Calculated properties

Crystal & Theory & Remark & Result \\
\hline
Cu on top of InAs (001) & r2SCAN & - & γ_int 1.03 J/m2 \\
P63/mmc Re(0001) on R-3c Cr2O3(01-12), fit 2 & r2SCAN+rVV10 with HSE06 band edges & this method failed a lab check: a barrier's change between two metals on one substrate & barrier height Φ_Bn 1.80 eV; barrier height Φ_Bp 2.74 eV \\
hexagonal Ti (10-11) on top of α-ThSiO4 (110) & r2SCAN+rVV10 & - & shortest film–substrate distance 1.95 Å; interface dipole 0.631 eV \\
C2/m CuAl(11-2) on P21/c As2Se3(010) & r2SCAN+rVV10 & - & shortest film–substrate distance 2.36 Å; interface dipole -0.505 eV \\